Computed values

gas-phase dissociative electron attachment e⁻ + LaCl2(OtBu) → LaCl2⁻ + OtBu by B2GP-PLYP-D3(BJ)//ωB97X-D3(BJ) (remark: not checked against measurements) => thermodynamic energy threshold E_thr at 0 K 3.85 eV